{"formula": "splitting of chemisorbed SiHF into adsorbed SiF and a hydrogen adatom on Si-terminated TaSi2(10-12)", "xc": "harmonic transition-state theory on rev-vdW-DF2", "remark": "this method missed its lab check on barriers; the surface itself rearranges", "log10 of the forward rate constant in s⁻¹ (200 °C)": 12.3, "log10 of the forward rate constant in s⁻¹ (300 °C)": 12.4, "log10 of the forward rate constant in s⁻¹ (400 °C)": 12.5}
{"formula": "Si(110), with one H on each top Si atom, after adsorbing 3.2 H per nm²", "case": "1.25 nm² cell", "xc": "r2SCAN+rVV10", "remark": "a rebuilt layer, which a real surface needn't reach; this method missed its lab check on level shifts", "highest occupied level of the slab's upper half (relative to vacuum) [eV]": -4.89, "lowest unoccupied level of the slab's upper half (relative to vacuum) [eV]": -3.61}
{"formula": "breaking of the Ge-O bond in a cluster model of GeO2, GeF3-OGe(OH)3, by HF with H3O⁺ participation in the aqueous phase", "case": "associative mechanism, 3 additional explicit waters, preformed etchant complex at 1 mol/L", "xc": "PBE0-D3(BJ)/SMD//B3LYP-D4", "remark": "this method missed its lab check; the change with temperature is unreliable", "log10 of the Eyring rate per bond in s⁻¹ (80 °C, 1 mol/L of preassociated etchant)": 7.2}
{"formula": "thermal ALD process for MoSi2 with Mo(PF3)6 as the first precursor and SiH3CH3 as the second reactant on Si-terminated tetragonal MoSi2(112)", "case": "doses: 10 Pa for 2 s then 100 Pa for 10 s, with 5 s purges", "xc": "a mean-field microkinetic model on RPBE//rev-vdW-DF2 (worse than guessing on published processes)", "remark": "this model missed its lab check; saturation is unsure, as dense layers rebuild the surface; no growth of MoSi2, with solid C favoured; that may be false, as this functional puts deposition too far uphill", "net Mo growth per cycle (300 °C) [atoms/nm²]": 0.00, "net Si growth per cycle (300 °C) [atoms/nm²]": 0.00, "net Mo growth per cycle (400 °C) [atoms/nm²]": 0.00, "net Si growth per cycle (400 °C) [atoms/nm²]": 0.00}
{"formula": "gaseous GaI2", "case": "name: gallium diiodide", "xc": "binary-encounter-Bethe (BEB) theory on Hartree-Fock orbitals with an ωB97M-V threshold", "remark": "not checked against measurements", "total electron-impact ionization cross section at 10 eV [Å²]": 0.249, "total electron-impact ionization cross section at 12 eV [Å²]": 1.61, "total electron-impact ionization cross section at 15 eV [Å²]": 4.33, "total electron-impact ionization cross section at 20 eV [Å²]": 7.84, "total electron-impact ionization cross section at 30 eV [Å²]": 11.5, "total electron-impact ionization cross section at 50 eV [Å²]": 13.5}
{"formula": "amorphous In-Ga-Zn-O (In:Ga:Zn = 2:2:1)", "case": "O atom (bonded to 1 In and 2 Ga at 1.83 to 2.06 Å), defect-free quenched configuration #2", "xc": "r2SCAN with semicore states", "remark": "such values missed their lab check; a learned potential made the glass", "quadrupole coupling C_Q of ¹⁷O [MHz]": 4.89}
{"formula": "H2O2 on amorphous InGaZnO4 with 6.9 OH/nm²", "case": "molecular adsorption, coverage 0.86 nm⁻²", "xc": "ωB97M-V//r2SCAN+rVV10", "remark": "not checked against measurements; one small patch, and a learned potential made the glass; the surface is metastable, as it has a lower form", "adsorption energy (negative if bound) [eV]": -1.18}
{"formula": "Ba-Tl compound BaTl4", "sg": "C2/m", "case": "r2SCAN-optimized geometry with lattice parameters b < c < a", "xc": "r2SCAN + Boltzmann transport with a constant mean free path", "remark": "this method missed its lab check; the bands' parts of the mean Hall coefficient nearly cancel, so unequal scattering could change even its sign", "apparent carrier density from the size of the mean Hall coefficient at 295 K [×10²² cm⁻³]": 1.22, "Hall mobility at 295 K per nm of mean free path [cm²/(V s)]": 1.88}
{"formula": "pristine NiAl (110) facet", "case": "F atom (bonded to C; one of 3 alike) of intact adsorbed CF3COOH, at a coverage of 1.08/nm²", "xc": "RPBE ΔSCF on r2SCAN+rVV10 geometries", "remark": "not checked against measurements", "core-level F 1s binding-energy shift (relative to F bonded to C in gaseous CF3COOH, after adding the adsorbate-free surface's work function) [eV]": -2.31}
{"formula": "wurtzite AlN with Ca on 4.17% of the cation sites and Zr on 4.17% of the cation sites", "case": "stress-free, one quasi-random Al44Ca2Zr2N48 cell, lowest unconstrained path found for polarization reversal in 48 formula units", "xc": "HSE06 on r2SCAN+rVV10 geometries", "remark": "not checked against measurements", "switching barrier [meV per formula unit]": 78.5}
{"formula": "an isolated pair of neutral Li and Sr atoms", "case": "lowest electronic state found, spin-unrestricted", "xc": "scalar-relativistic r2SCAN", "expectation value of S² (1.4 Å apart)": 3.75, "expectation value of S² (1.5 Å apart)": 3.75, "expectation value of S² (1.6 Å apart)": 3.75, "expectation value of S² (1.8 Å apart)": 0.96, "expectation value of S² (2 Å apart)": 0.97, "expectation value of S² (2.2 Å apart)": 0.98}
{"formula": "SiHN(C(CH3)(NCH3))(CH3) adsorbed on Ru(10-11)", "xc": "r2SCAN+rVV10//rev-vdW-DF2", "remark": "the same calculation in rev-vdW-DF2 missed its lab check; some starts fell apart, so it may be short-lived", "formation energy (against CH4(g), NH3(g), SiH4(g) and H2(g)) [eV]": 0.35}
{"formula": "C2H5* + O* -> CH3CH* + OH* on Cu (111)", "xc": "RPBE//rev-vdW-DF2", "remark": "not checked against measurements", "reaction energy (each species adsorbed separately) [eV]": 0.16}
{"formula": "amorphous In-Ga-Zn-O (In:Ga:Zn = 2:1:1)", "case": "O atom (bonded to 1 In and 2 Ga; 3.49 Å from the defect) at an O vacancy (charge 0; the missing O was bonded to 1 In, 1 Ga and 1 Zn; nearest metals Ga at 1.5 Å, In at 1.9 Å, Zn at 2.5 Å, Ga at 3.4 Å and Zn at 3.5 Å)", "xc": "r²SCAN", "remark": "not checked against measurements; a learned potential made the glass; with the core hole its sign may differ", "initial-state O 1s binding-energy shift (relative to its element's mean in the defect-free film) [eV]": 0.42, "initial-state O 1s binding-energy shift (relative to the same atom without the defect) [eV]": 0.00}
{"formula": "90° H-T (head-to-tail) DW with wall plane (101) in HfO2 (Pca2_1, No. 29)", "case": "a twin that exchanges a and c, by the operation (c,-b,a)", "xc": "r2SCAN+rVV10", "mean bond length of Hf (inside a domain) [Å]": 2.143, "mean bond length of Hf (at the wall) [Å]": 2.149, "mean bond length of Hf (at the moving wall's transition state) [Å]": 2.150}
{"formula": "appearance of H⁺ from gaseous Ge2H6 under electron impact (co-products: GeH2(GeH3) + 2 e⁻)", "xc": "CCSD(T)//ωB97X-D3(BJ)", "remark": "not checked against measurements", "thermochemical threshold energy at 0 K [eV]": 17.11}